Calculations on diamond(111), with one H on each top C atom, after adsorbing 13.7 H per nm² (surface area of 0.88 nm² per cell) with r2SCAN+rVV10 (remark: a rebuilt layer, which a real surface needn't reach; from a provisional projection) yield an avg. ICOHP (C–C back bonds, intact), before modification, surface C binding 1 added H of -10.64 eV and a final-state average ICOHP of the unbroken back bonds to C of surface C atoms having 1 added H neighbors of -10.91 eV.